Simulation summary

HfZrSe2Te2 [P-3m1] | MS-B86bl | D(E) averaged from about 0.4 eV below to about 0.4 eV above E_F 0.193 states/eV per atom
SrGa3Al4 [P4/mmm] | r2SCAN | D(E) averaged from about 0.4 eV below to about 0.4 eV above E_F 0.242 states/eV per atom
MnPd14Ga [P4/mmm], neutral antisite manganese on the palladium sublattice (site 3 of 5), 32-atom host supercell | r2SCAN | D(E) averaged from about 0.4 eV below to about 0.4 eV above E_F 0.992 states/eV per atom | electron spin polarization in an energy window around E_F -7.31 % | total spin moment m_s of the cell 17.17 μ_B | largest single-site spin moment (m_max) 4.298 μ_B
Li2OsCl6 [R-3], manganese at the lithium position, 1 in every 8 substituted | r2SCAN | D(E) averaged from about 0.4 eV below to about 0.4 eV above E_F 0.302 states/eV per atom | electron spin polarization in an energy window around E_F -94.04 % | total spin moment m_s of the cell 12 μ_B | largest single-site spin moment (m_max) 4.552 μ_B